DFT results

Crystal; Symmetry; Theory; Result
Ba3 La1 O4; I4/mmm; r2SCAN meta-GGA; "imaginary part of the interband dielectric function at 0.5 eV 4.0; imaginary part of the interband dielectric function at 0.75 eV 2.7; imaginary part of the interband dielectric function at 1 eV 1.6; imaginary part of the interband dielectric function at 1.25 eV 0.46; imaginary part of the interband dielectric function at 1.5 eV 0.16; imaginary part of the interband dielectric function at 2 eV 0.33"
Cu1 Ge1 Ni4; C2/m; r2SCAN meta-GGA; "imaginary part of the interband dielectric function at 3 eV 10; imaginary part of the interband dielectric function at 5 eV 8.3"
Zr2NiSi3; Fmmm; r2SCAN meta-GGA; "imaginary part of the interband dielectric function at 0.5 eV 59; imaginary part of the interband dielectric function at 0.75 eV 42; imaginary part of the interband dielectric function at 1 eV 36; imaginary part of the interband dielectric function at 1.25 eV 28; imaginary part of the interband dielectric function at 1.5 eV 22; imaginary part of the interband dielectric function at 2 eV 22"
P2 Sb1 Sn4; R-3m; r²SCAN+rVV10; "imaginary part of the interband dielectric function at 3 eV 11; imaginary part of the interband dielectric function at 5 eV 5.1"
Ba2 Bi2 P1 Sc2; I4/mmm; r²SCAN+rVV10; "imaginary part of the interband dielectric function at 0.5 eV 20; imaginary part of the interband dielectric function at 0.75 eV 7.2; imaginary part of the interband dielectric function at 1 eV 5.6; imaginary part of the interband dielectric function at 1.25 eV 8.7; imaginary part of the interband dielectric function at 1.5 eV 8.3; imaginary part of the interband dielectric function at 2 eV 12"
Ca2InAl; Fm-3m; r2SCAN meta-GGA; "imaginary part of the interband dielectric function at 3 eV 8.3; imaginary part of the interband dielectric function at 5 eV 4.9"
Ir1 Ni2 Sr1; R-3m; r2SCAN meta-GGA; "imaginary part of the interband dielectric function at 3 eV 9.8; imaginary part of the interband dielectric function at 5 eV 4.9"
Cu4 Nb3 Si4; Immm; r2SCAN meta-GGA; "imaginary part of the interband dielectric function at 3 eV 21; imaginary part of the interband dielectric function at 5 eV 11"
Nb1 Se4 Sn2 Ta1; P-6m2; r2SCAN meta-GGA; "imaginary part of the interband dielectric function at 0.5 eV 41; imaginary part of the interband dielectric function at 0.75 eV 13; imaginary part of the interband dielectric function at 1 eV 12; imaginary part of the interband dielectric function at 1.25 eV 9.3; imaginary part of the interband dielectric function at 1.5 eV 12; imaginary part of the interband dielectric function at 2 eV 10"
B1 N1 Ru1 Y1; P4/nmm; r2SCAN meta-GGA; "imaginary part of the interband dielectric function at 3 eV 10; imaginary part of the interband dielectric function at 5 eV 6.1"
Y5Pt2Au2; Cmce; r2SCAN meta-GGA; "imaginary part of the interband dielectric function at 3 eV 7.2; imaginary part of the interband dielectric function at 5 eV 7.0"
P1 S5 Sc6; C2/m; r2SCAN meta-GGA; "imaginary part of the interband dielectric function at 0.5 eV 99; imaginary part of the interband dielectric function at 0.75 eV 19; imaginary part of the interband dielectric function at 1 eV 7.0; imaginary part of the interband dielectric function at 1.25 eV 3.7; imaginary part of the interband dielectric function at 1.5 eV 2.6; imaginary part of the interband dielectric function at 2 eV 2.1"